{"compound": "Cd₃BeS₄", "space_group": "Pmn2₁", "system": "temperature: 300", "method": "Boltzmann equation in r²SCAN", "isotropic average of the lattice thermal conductivity at 300 K at the r2SCAN level [W/m-K]": 5.72, "300 K lattice thermal conductivity (LTC) in the lowest-κ direction from r2SCAN Boltzmann transport calculations [W/m-K]": 5.00, "highest-to-lowest directional ratio of lattice thermal conductivity κ_l at 300 K obtained by solving the BTE with r2SCAN force constants": 1.24, "mean phonon Γ/ω at 300 K (r2SCAN BTE) [%]": 1.23, "r2SCAN BTE coherent share of κ_lat at 300 K [%]": 1.81}
{"compound": "Sc2GeTe4", "space_group": "C2/m", "system": "(100) surface", "method": "DFT (r2SCAN)", "IP [eV]": 4.95}
{"compound": "Ca3ZnSi2", "space_group": "P21/m", "method": "DFT (r2SCAN)", "remark": "only rough, in a semimetal", "intermediate-to-maximum principal plasma frequency ratio": 0.74}
{"compound": "La₂InTe", "space_group": "Cmcm", "method": "DFT (r2SCAN)", "fully quasi-harmonic mean linear thermal expansivity at T = 300 K computed with r2SCAN [ppm/K]": 12.2, "absolute ratio of negative- to positive-Grüneisen mode contributions to thermal expansion at 300 K, calculated with r²SCAN [%]": 0.00}
{"compound": "beta-Na2S2", "space_group": "P63/mmc", "method": "BSE on r²SCAN", "S K-edge linear dichroism [Mb]": 1.08, "BSE core-exciton binding energy of the first S K-edge peak [eV]": 2.6}
{"compound": "NaGeSbTe₃", "space_group": "P3m1", "method": "DFT (r2SCAN)", "magnetic moment [Bohr magnetons per atom]": 0.00}
{"compound": "Tm₅S₇", "space_group": "C2/m", "method": "r²SCAN+rVV10, from the optical spectrum", "plasma frequency ω_p of the free electrons [eV]": 2.30}
{"compound": "Ba₂CuO₂Cl", "space_group": "R3̄m", "method": "hybrid DFT (HSE06)", "magnetic moment [Bohr magnetons per atom]": 0.00}
{"compound": "TaAlB", "space_group": "Cmcm", "method": "DFT (r2SCAN)", "K_0 [GPa]": 207}
{"compound": "Ti₆Al₂C", "space_group": "P3̄m1", "method": "DFT (r2SCAN)", "calculated band gap [eV]": 0.00}
{"compound": "Ga2SiO5", "space_group": "Pnnm", "system": "temperature: 300", "method": "Boltzmann equation in the hybrid HSE06", "direction-averaged lattice thermal conductivity κ_lat at 300 K from the HSE06 phonon BTE [W/m-K]": 3.52, "HSE06-BTE average phonon linewidth normalized by frequency at 300 K [%]": 3.52, "proportion of lattice thermal conductivity due to interband phonon tunnelling at 300 K (Boltzmann transport, HSE06) [%]": 15.65}
{"compound": "Mg3V2O8", "space_group": "Cmce", "method": "r²SCAN+U+rVV10", "K_0 [GPa]": 123}
{"compound": "GaAl₂P₃", "space_group": "Cc", "method": "DFT (r2SCAN)", "D_calc [g cm⁻³]": 2.93, "energy relative to competing phases [meV per atom]": 3, "atomization energy per atom [eV atom⁻¹]": 4.04}
{"compound": "Si2Se", "space_group": "Cmcm", "method": "DFT (r2SCAN)", "magnetic moment [Bohr magnetons per atom]": 0.00}
{"compound": "Mn2Fe3Al4", "space_group": "P1", "method": "DFT (r2SCAN)", "magnetic moment [Bohr magnetons per atom]": 0.00}
{"compound": "YTaGe", "space_group": "P4/nmm", "system": "wavelength: 800, thickness: 10", "method": "r²SCAN+rVV10", "CIELAB yellow-blue coordinate b*": -1, "metric chroma (C*)": 3, "solar absorption efficiency of a flat surface [%]": 51, "visible light transmittance of a film 10 nm thick [%]": 26, "energy width of the hyperbolic regime [eV]": 0.00, "reflectance difference between polarizations at 800 nm [points]": 6}
{"compound": "K2Cu3Ge5O14", "space_group": "P-1", "method": "r²SCAN+U", "V/N [Å³ per atom]": 13.5}
{"compound": "CaCu5-type YCu₅", "method": "DFT (r2SCAN)", "mean interband contribution to Im ε between 800 and 2500 nm": 38.4, "volume-normalized absorption cross-section of a small spherical particle in water, averaged over λ = 700–1350 nm [μm² per μm³]": 3.4, "volume-normalized absorption cross-section of a small spherical particle in water, averaged over λ = 400–700 nm [μm² per μm³]": 26.4}
{"compound": "Ga₃AlP₄", "space_group": "P4̄3m", "method": "r²SCAN+rVV10", "K_0 [GPa]": 90}
{"compound": "Sr₃LaNb₃O₁₂", "space_group": "R3", "method": "DD-r²SCANH with spin-orbit coupling", "calculated band gap [eV]": 5.54}
{"compound": "Si₂Te₃", "space_group": "P3̄1m", "method": "Ziman's formula (on r²SCAN's electron-phonon coupling, with PBEsol's spin-orbit correction)", "r2SCAN phonon-limited temperature coefficient of resistivity α at 300 K with any correction for spin-orbit coupling [% per K]": 0.350}
{"compound": "Sr₂Pd₅Sb₃", "space_group": "Ibam", "method": "r²SCAN, with independent particles", "imaginary refractive index k of the film at 248 nm": 1.59, "film RI at 248 nm": 1.84}
{"compound": "zinc blende CdTe", "space_group": "F4̄3m", "method": "r²SCAN+rVV10", "hydrostatic charge constant (d_h) [pC/N]": 0.0, "largest shear component of the piezoelectric tensor d_ij [pC/N]": 4.5, "max. thickness-shear k² [%]": 0.4, "clamped piezoelectric film sensing FoM [GV/m]": 1.0}
{"compound": "CaZnAl3", "space_group": "I4mm", "system": "(110) surface", "method": "DFT (r2SCAN)", "WF [eV]": 3.87}
{"compound": "In₂SnSe", "space_group": "I4̄2d", "method": "r²SCAN+rVV10", "remark": "without scattering by electrons", "r2SCAN phonon thermal conductivity in the a direction at 300 K from Boltzmann transport theory [W/m-K]": 4.07, "b-axis κ_l at T = 300 K obtained by solving the BTE with the r²SCAN functional [W/m-K]": 4.07, "c-axis lattice thermal conductivity at 300 K from the Boltzmann transport equation with r2SCAN [W/m-K]": 3.70, "isotopically pure average lattice thermal conductivity at 300 K (r2SCAN, BTE) [W/m-K]": 3.97, "highest principal lattice thermal conductivity (LTC) at 300 K from an r2SCAN phonon BTE calculation [W/m-K]": 4.07}
{"compound": "Ho₃GaTe₂", "space_group": "C2/m", "method": "r²SCAN+rVV10", "D_calc [g cm⁻³]": 8.27, "energy relative to competing phases [meV per atom]": 15, "DOS(E_F) [per eV per atom]": 0.22}
{"compound": "In₃Se₄", "space_group": "Fd3̄m", "method": "DFT (r2SCAN)", "K_0 [GPa]": 52}
{"compound": "CaHgZn₂S₄", "space_group": "I4̄2m", "method": "DD-RSH-CAM with spin-orbit coupling", "calculated band gap [eV]": 3.23}
{"compound": "orthorhombic Y₂W₃O₁₂", "method": "DFT (r2SCAN)", "magnetic moment [Bohr magnetons per atom]": 0.00}
{"compound": "Bi₃ScS₆", "space_group": "R3̄", "method": "phonons at Γ and the response to a field (r²SCAN+rVV10)", "DC dielectric constant specified in the AMSET settings": 33.4, "effective PO phonon energy ħω_PO [meV]": 30}
{"compound": "LaCdAsO", "space_group": "P4/nmm", "method": "DFT (r2SCAN)", "ΔE_f [eV atom⁻¹]": -2.03}
{"compound": "Ti8N5", "space_group": "P-4m2", "method": "G₀W₀@r²SCAN", "excited-electron lifetime at 2 eV from one-shot GW [fs]": 4.5, "G0W0 electron inelastic mean free path at 2 eV [nm]": 0.9, "G0W0 electron inelastic mean free path at 5 eV [nm]": 0.3, "hot-hole lifetime at 2 eV (G0W0) [fs]": 3.9, "G0W0 hole inelastic mean free path at 2 eV [nm]": 1.1}